Computed values

Formula & Symmetry & Case & Theory & Remark & Formation energy [eV] \\
\hline
Ni5 Si2 & No. 66 & V_Ni^0 (12-fold site), in the silicon-rich limit, using a cell of 28 atoms & MACE-MPA-0 (machine-learned potential) & - & 0.5 \\
La3IrIn3Sn2 & P31m & neutral La vacancy, 27-atom cell, from the pure elements & r2SCAN+SOC & doubtful: it includes the strain energy of another functional's geometry & 3.2 \\
Cd4 S1 Se2 Te1 & No. 28 & Te_Se^0 (site 2 of 2), 32-atom supercell, elemental reference states & r2SCAN+SOC & doubtful: it includes the strain energy of another functional's geometry & 0.5 \\
Ga1 In7 S2 Se6 & No. 1 & V_In^0 (site 4 of 7), 32-atom supercell, elemental reference states & SCAN+rVV10 & doubtful: it includes the strain energy of another functional's geometry & 2.6 \\
Nb1 Pd14 Zn1 & No. 123 & V_Pd^0 (site 4 of 5), 32-atom supercell, elemental reference states & hybrid DFT (HSE06) & doubtful: it includes the strain energy of another functional's geometry & 1.2 \\
Mg2InN & R-3m & neutral Mg vacancy, 28-atom cell, from the pure elements & optB88-vdW & doubtful: it includes the strain energy of another functional's geometry & 3.0 \\
Ge3 Ru1 V12 & No. 47 & v_V^0 (site 3 of 5), 32-atom supercell, elemental reference states & DFT (r2SCAN) & - & 2.5 \\
La2Pd5P2 & P4/mmm & neutral P interstitial, 36-atom cell, from the pure elements & DFT (PBEsol) & - & 0.6 \\